First-principles data

HSE06 gives MnPd in P4/mmm (at 12 GPa) (remark: not the ground state) a calculated band gap of 0.0 eV.